With Boltzmann transport with scattering in proportion to the density of states (r2SCAN's bands fitted to HSE06's, with spin-orbit coupling), we obtain for Ca2 Cd1 Sb2 (#62) (temperature: 900, bands: hse06, doping: 19) a Seebeck coefficient with 10¹⁹ electrons per cm³ at 900 K, with scattering in proportion to the density of states of -238 μV/K and a Seebeck coefficient with 10¹⁹ holes per cm³ at 900 K, with scattering in proportion to the density of states of 198 μV/K.